{"compound": "TiMo6", "space_group": "Fmmm", "method": "r²SCAN", "density of states within about 0.2 eV of the Fermi level [states/eV per atom]": 0.678}